First-principles data

F-adsorbed InP(110) (θ = 20.4 F/nm², initially adsorbate-free surface), in-plane supercell area: 1.47 nm2 / r2SCAN+rVV10 (remark: a rebuilt layer, which a real surface needn't reach; from a provisional projection) / ICOHP_avg,before of retained In–P back bonds for surface In that ends up bonded to 2 added F -4.58 eV / final-state average ICOHP of the unbroken back bonds to P of surface In atoms having 2 added F neighbours -4.47 eV